DFT results

Compound  Symmetry  System  Functional  Remark  Isotropic hf interaction constant a of ⁶⁹Ga [MHz]  ⁶⁹Ga anisotropic hyperfine parameter b (A∥ = a + 2b) [MHz]
wurtzite GaN  -  Ca–In complex (CaGa–InGa), charge 0, spin 1/2, about C1 symmetry, nucleus: Ga with 4 N at 1.93 to 1.95 Å, 4.66 Å from the atom with the most spin  r2SCAN on HSE06 geometries  the isotropic part lacks core polarization; in a test radical the isotropic part was over 25% off the all-electron value  -15.6  3.26
beta-Ga2O3  C2/m  F–Zn complex (FO–ZnGa), charge +1, spin 1/2, on the Ga site with 4 O at a mean 1.84 Å and the O site with 3 Ga at a mean 1.91 Å, about C1 symmetry, nucleus: Ga with 4 O at 1.82 to 1.90 Å, 1.9 Å from the atom with the most spin  HSE06 hybrid DFT  the isotropic part lacks core polarization  -60.7  -0.96
α-Al2O3  R-3c  Ga on Al's site next to a vacancy of Al, charge -1, spin 1, about C1 symmetry, nucleus: Ga with 6 O at 1.81 to 2.19 Å, part of the defect, 6.56 Å from the atom with the most spin  r2SCAN on HSE06 geometries  the isotropic part lacks core polarization; in a test radical the isotropic part was over 25% off the all-electron value  -3.14  0.27
zinc-blende GaAs  F-43m  Si–H complex (Si_Ga–H_i), charge +1, spin 1/2, about C3v symmetry, nucleus: Ga with 4 As at 2.44 to 2.46 Å, 6.8 Å from the atom with the most spin, mean of 3 alike  HSE06 hybrid DFT  this charge is never the stable one; the isotropic part lacks core polarization  26.7  1.65
zinc-blende GaP  -  Sn incorporated on the P sublattice (SnP), charge +1, spin 1, about C3v symmetry, nucleus: Ga with 4 P at 2.35 to 2.38 Å, 5.98 Å from the atom with the most spin, mean of 6 alike  PBEsol on HSE06 geometries  the ground state is unsure; the isotropic part lacks core polarization  5.93  2.97